DFT results

[PBEsol on HSE06 geometries] 4H-SiC in P63mc, Nb on Si's site, 4H polytype, charge 0, spin 1/2, on the quasi-cubic site of Si, about C1 symmetry (remark: not fully relaxed): N↑ − N↓ summed over all C atoms = 0.20 electrons, N↑ − N↓ summed over all Nb atoms = 0.58 electrons, N↑ − N↓ summed over all Si atoms = 0.22 electrons